First-principles data

tetragonal Pb4MnSe2Te3 (space group I4mm), biaxially strained by +2.4% in the (001) plane, cell otherwise fixed by WC (remark: not the ground state) => highest spin moment of any atom 4.625 μ_B
cubic TlNiF3 (space group Pm-3m), lattice fixed to that of TlPdF3 by r2SCAN+rVV10 => highest spin moment of any atom 1.808 μ_B